crystal  space group  theory  result
Rb$_{2}$Tl$_{2}$PbCl$_{6}$  C2/m  r2SCAN+rVV10  energy offset between the first and second valence bands 0.39 eV
C$_{6}$H$_{3}$F$_{3}$  C2/c  r²SCAN  r2SCAN band gap before spin-orbit correction 4.74 eV
CoSeO3·2H2O  P2_1/c  r2SCAN+U  mean atomic volume 9.7 Å³ per atom
LaPtAuCd$_{2}$  I4mm  r²SCAN  mean atoms-in-molecules (AIM) charge on La 1.68 e; mean atoms-in-molecules (AIM) charge on Pt -1.22 e; mean atoms-in-molecules (AIM) charge on Au -0.96 e; mean atoms-in-molecules (AIM) charge on Cd 0.25 e
LiBa4Sb3O12  Im-3m  GW (G₀W₀@r2SCAN)  quasiparticle weight at the valence band maximum 0.76; quasiparticle weight at the conduction band minimum 0.82; calculated band-gap energy (incl. SOC) 4.03 eV
CrFeAs$_{4}$  P2/m  r²SCAN  ⟨V$_{Bader}$⟩(Cr) 10.9 Å3; ⟨V$_{Bader}$⟩(Fe) 10.9 Å3; ⟨V$_{Bader}$⟩(As) 19.2 Å3
RhIr3Ge4  Pm  r²SCAN  ⟨V$_{Bader}$⟩(Rh) 16.4 Å3; ⟨V$_{Bader}$⟩(Ir) 18.6 Å3; ⟨V$_{Bader}$⟩(Ge) 13.0 Å3
LaSc$_{4}$Au$_{5}$  P4/mmm  r²SCAN  ⟨V$_{Bader}$⟩(La) 22.6 Å3; ⟨V$_{Bader}$⟩(Sc) 11.0 Å3; ⟨V$_{Bader}$⟩(Au) 27.9 Å3